Simulation summary

Crystal; Symmetry; Case; expt.; Theory; Remark; Result
Al16O3; P3m1; -; -; r2SCAN+rVV10; -; volume 14.9 Å3/atom
NaLiTlMgSbSe4; P63mc; -; -; HSE06; -; calculated energy band gap 1.10 eV
SbAsSe3; P21/c; -; -; HSE06+D3; -; ΔH_f -0.18 eV atom⁻¹
NbMoO4(1 0 0) slab; P21; -; -; r²SCAN; -; surface energy 1.30 J/m2
Ni2SiO4; Fd-3m; -; density 5.35 g/cm³ (spinel, 298 K, X-ray); HSE06; -; "calculated minimum direct band gap 4.98 eV; calculated density 5.34 g/cm³; energy relative to competing phases 17 meV atom⁻¹"
wurtzite ZnS(21-30) slab; -; -; -; r2SCAN+rVV10; -; surface energy 0.65 J/m2
ZnAlPS; P3m1; Cu-on-Zn substitution (Cu_Zn); -; r2SCAN, against HSE06's band edges; -; "E_A − E_V 0.99 eV; ionisation energy of the defect's deepest level with respect to the closer band edge 0.99 eV"
Mg2BiI; I-42d; -; -; r2SCAN+rVV10; -; K_0 25 GPa
calcite CaCO3; R-3c; -; formation enthalpy -1206.9 kJ/mol, or -2.5017 eV/atom (298 K); r²SCAN; -; ΔH_f -2.43 eV atom⁻¹
GaAlSe3; Cmc21; -; -; G0W0 with spin-orbit coupling; -; calculated energy band gap 3.02 eV
CaPdO2; I41/amd; -; -; r2SCANh; -; "calculated minimum direct band gap 1.77 eV; calculated band gap including spin-orbit coupling 1.60 eV; calculated density 6.20 g/cm³; energy relative to competing phases 51 meV atom⁻¹"
MgGa2SiN4; Pmn21; (230) surface; -; r²SCAN; -; surface energy 1.91 J/m2
SrSnSe2(3 1 -1) slab; C2/m; -; -; r2SCAN+rVV10; -; surface energy 0.35 J/m2
Ni2InSb; P-6m2; -; -; r²SCAN; -; ΔH_f -0.21 eV atom⁻¹
NiAl2S4; P-3m1; -; -; r2SCAN+rVV10; -; "calculated density 2.96 g/cm³; energy relative to competing phases 15 meV atom⁻¹; cohesive energy 4.56 eV atom⁻¹"
BaLaYSnOS; P4/nmm; -; -; r2SCAN+rVV10; -; "calculated density 5.45 g/cm³; energy relative to competing phases 94 meV atom⁻¹; cohesive energy 5.55 eV atom⁻¹; electronic density of states at the Fermi level N(E_F) 0.15 per eV per atom"
Ti2GeSeS4; P21/m; -; -; HSE06; -; calculated energy band gap 0.00 eV
Mg3WO6; Pa-3; -; -; r²SCAN; -; ΔH_f -2.71 eV atom⁻¹
Sr4SnTeSe; I212121; -; -; HSE06; -; calculated energy band gap 1.11 eV
CaLa5Si12ON21; P1; -; -; HSE06; -; "calculated minimum direct band gap 4.47 eV; energy relative to competing phases 17 meV atom⁻¹"
LaAlSi2S6; R3; -; -; r²SCAN; -; K_0 26 GPa
CuTiTeO6; C2; -; -; HSE06; -; calculated minimum direct band gap 3.70 eV
HfV3C; Pnma; -; -; r²SCAN; -; "calculated density 8.89 g/cm³; energy relative to competing phases 100 meV atom⁻¹; cohesive energy 5.94 eV atom⁻¹; electronic density of states at the Fermi level N(E_F) 0.76 per eV per atom"
Zn5InTe6; P3m1; -; -; r²SCAN; -; volume 29.2 Å3/atom
ordered W0.5Mo0.5O3; P21/c; -; -; r2SCAN+rVV10; -; "calculated density 6.37 g/cm³; energy relative to competing phases 56 meV atom⁻¹; cohesive energy 6.09 eV atom⁻¹"
ordered In0.75Ga0.25N; I-42m; -; -; DD-RSH-CAM with spin-orbit coupling; -; calculated smallest vertical gap relative to the band gap E_g, both from DD-RSH-CAM 0.00 eV
TiS3; P21/m; -; density 3.25 g/cm³ (x-ray); r2SCAN+D3; -; "calculated density 3.25 g/cm³; energy relative to competing phases -26 meV atom⁻¹"
WIr2; Cmcm; -; -; r²SCAN; -; "shear modulus of elasticity 206 GPa; elastic modulus (E) 522 GPa"
SnNbO4(1 0 0) slab; Cm; -; -; r²SCAN; perhaps lowered by a distortion; surface energy 0.67 J/m2
SrY4Si3O13; P-3; -; -; HSE06; -; calculated energy band gap 6.48 eV
CoNiAs; Amm2; -; -; r²SCAN; -; K_0 156 GPa
Ge3Te2O12(1 0 -1) slab; P21/c; -; -; r²SCAN; -; surface energy 1.09 J/m2